DFT results

| Crystal | Space group | Case | Method | Remark | Energy to liberate solid I (RPA) [eV per I atom] |
|---|---|---|---|---|---|
| K2SnI6 | I4/m | - | the RPA on a reaction (on r2SCAN's orbitals, with some energies from r2SCAN+rVV10) | with the correction of another form of a product | 0.20 |
| orthorhombic cesium tin iodide Cs$_{2}$SnI$_{4}$ | Cmce, #64 | reaction: release_I | the RPA on a reaction (on r2SCAN's orbitals) | - | 0.80 |